{"formula": "amorphous InGaZn4O7 with an amorphous Al2O3 overlayer", "case": "added F atom (bonded to 1 Al at 1.84 Å; 2.1 Å into the amorphous Al2O3 from the interface) at an O vacancy with added F (charge +1; 2.1 Å into the amorphous Al2O3 from the interface) in a stack", "xc": "r2SCAN ΔSCF on HSE06 geometries", "remark": "atoms' shifts narrowly missed their lab check; one small model of the interface", "core-level F 1s binding energy (on a scale that puts the mean O 1s line of the amorphous Al2O3 at 531 eV, calibrated to one measured line of each element) [eV]": 685.87}
{"formula": "AlN(10-10) fully covered with Al-NH2 and N-H groups (one NH2 per top Al, one H per top N)", "case": "F atom (bonded to Al of the surface; accepting an H bond from N) of reacted WF6 (split into F5H2NW (with NH2 from the slab, on N) and F (on Al)), adsorbate coverage of 1.08 per nm²", "xc": "PBEsol ΔSCF on r2SCAN+rVV10 geometries", "remark": "its lab check passed, but had no case like this; other products may be lower", "core-level F 1s binding energy (from the vacuum level of the adsorbate-free surface, calibrated to one measured line) [eV]": 688.96}
{"formula": "hydroxylated (-111) face of monoclinic-phase ZrO2 bearing 4.5 bridging OH groups per square nanometer", "case": "F atom (bonded to H, and to Zr of the surface; donating an H bond to O) of intact adsorbed HF, adsorbate coverage of 0.75 per nm²", "xc": "PBEsol ΔSCF on r2SCAN+rVV10 geometries", "remark": "its lab check passed, but had no case like this; at best metastable, as a reacted form is lower", "core-level F 1s binding energy (from the vacuum level of the adsorbate-free surface, calibrated to one measured line) [eV]": 690.21}
{"formula": "SiO2 on the polar faces of Al0.25Ga0.75N", "case": "added F atom (bonded to 2 Ga at 1.99 to 2.16 Å with an angle of 90°; 0.5 Å into the amorphous SiO2 from the interface at the metal face (0001) of Al0.25Ga0.75N) at a Ga dangling bond (backed by three N) with added F (charge 0; 0.2 Å into the Al0.25Ga0.75N from the interface at the metal face (0001) of Al0.25Ga0.75N) in a stack", "xc": "r2SCAN ΔSCF on HSE06 geometries", "remark": "atoms' shifts narrowly missed their lab check; one small model of the interface", "core-level F 1s binding energy (from the valence band maximum of Al0.25Ga0.75N, calibrated to one measured line) [eV]": 682.78}
{"formula": "(111) face of silicon whose topmost atoms each carry a single fluorine atom", "case": "surface F atom (bonded to Zr of the adsorbate; 0.1 Å above the adsorbate-free surface's top heavy atom) beside reacted ZrCl4 (split into Cl3FZr (with F from the slab, on F) and Cl (on Si)), adsorbate coverage of 0.87 per nm²", "xc": "r2SCAN ΔSCF on r2SCAN+rVV10 geometries", "remark": "its lab check passed, but had no case like this; an idealized termination; other products may be lower", "core-level F 1s binding energy (from the vacuum level of the adsorbate-free surface, calibrated to one measured line) [eV]": 691.09}
{"formula": "pristine Cu(100)", "case": "F atom (in F3S, which has no bond to the surface; bonded to S; one of 3 alike) of reacted SF6 (split into F3S (with no bond to the surface) and 3 × F (on Cu)), adsorbate coverage of 0.99 per nm²", "xc": "RPBE ΔSCF on r2SCAN+rVV10 geometries", "remark": "its lab check passed, but had no case like this; other products may be lower; a charge-transfer final state, so the main line may lie higher", "core-level F 1s binding energy (from the Fermi level, calibrated to one measured line) [eV]": 687.28}
{"formula": "monoclinic HfO2(-111) hydroxylated to 2.3 bridged and 2.3 terminal OH groups/nm²", "case": "F atom (bonded to C) of intact adsorbed CH2F2, adsorbate coverage of 0.76 per nm²", "xc": "HSE06 ΔSCF on r2SCAN+rVV10 geometries", "remark": "its lab check passed, but had no case like this", "core-level F 1s binding energy (from the vacuum level of the adsorbate-free surface, calibrated to one measured line) [eV]": 693.10}
{"formula": "fluorinated bixbyite Y2O3(111) at a bridging F coverage of 3.1 nm⁻²", "case": "F atom (in C5HF6O2; bonded to C, and to Y of the surface) of reacted hexafluoroacetylacetone (enol) (split into C5HF6O2 (on Y) and H (on O)), adsorbate coverage of 0.52 per nm²", "xc": "PBEsol ΔSCF on r2SCAN+rVV10 geometries", "remark": "its lab check passed, but had no case like this; other products may be lower", "core-level F 1s binding energy (from the vacuum level of the adsorbate-free surface, calibrated to one measured line) [eV]": 693.20}